Computed values

According to PBE, WCo7 (Pmm2) (+1% biaxial strain in the (100) plane) has a net spin moment of 1.11 μ_B/atom. At the r2SCAN level, HgMgTe₂ (Imma, No. 74) shows a ΔHf of -0.47 eV/atom. According to HSE06@PBE, sphalerite ZnTe (+1.5% (110) biaxial strain) has a computed direct gap Eg,dir of 2.002 eV. In the lab, unstrained ZnTe (sphalerite, F-43m) shows a band gap of 2.25 eV (at Γ). According to PBE, FeNbTe3 (P21/m) (spins alternating (010) planes) has a net spin moment of 0.00 μ_B/atom.